Calculated properties

r2SCAN-L predicts that InSi (space group Cmcm) has a density of states within about 0.4 eV of the Fermi energy of 0.437 states/eV per atom.
GGA-PBEsol gives Pb3Ge11 (space group R3m) (on the lattice of Sn3Ge11) a density of states within about 0.4 eV of the Fermi energy of 0.145 states/eV per atom.
GGA-PBEsol gives RbFeO3 (space group R-3m) a density of states within about 0.4 eV of the Fermi energy of 0.371 states/eV per atom, a G_VRH of 36.35 GPa, a polycrystalline Young's modulus (Hill) of 91.74 GPa, a C11 of 203.7 GPa, a C12 of 100.2 GPa and a C13 of 24.96 GPa.
SCAN predicts that Sc4Au6LiCu (space group I4mm) has a density of states within about 0.4 eV of the Fermi energy of 0.334 states/eV per atom.
HSE06 predicts that Pb3GeSi10 (space group R3m) (on the lattice of Sn3GeSi10) has a density of states within about 0.4 eV of the Fermi energy of 0.074 states/eV per atom.
HSE06+D3(BJ) gives HfPt4Se9Te (space group P3m1) (+1.6% biaxial strain in the (0001) plane) a density of states within about 0.4 eV of the Fermi energy of 0.160 states/eV per atom, an E(ε) − E(0) of 6.191 meV/atom and an average in-plane normal stress (+ tensile, − compressive) of 3.095 GPa.
WC gives Y10ZnIn (space group I4/mmm) a density of states within about 0.4 eV of the Fermi energy of 1.438 states/eV per atom.
r²SCAN gives Zr6CN5 (space group R32) (on the lattice of Nb6CN5) a density of states within about 0.4 eV of the Fermi energy of 0.499 states/eV per atom.